Computed values

Within r2SCAN+rVV10, the band of the symmetric N-H stretch of hydrogen-bonded NH2 bonded to Si (one mode per cell) at the reacting site after the step N-H* + MoF6 → N-MoF5* + HF on NH<sub>2</sub>/NH-terminated β-Si<sub>3</sub>N<sub>4</sub>(0001) (6.0 NH<sub>2</sub> nm⁻², 6.0 NH nm⁻²) (1.5 nm² cell) (remark: other bonds also changed, which the equation doesn't show; the product may have lower forms) is found to have a hydrogen-bonding distance H···F/N of 2.38 angstrom.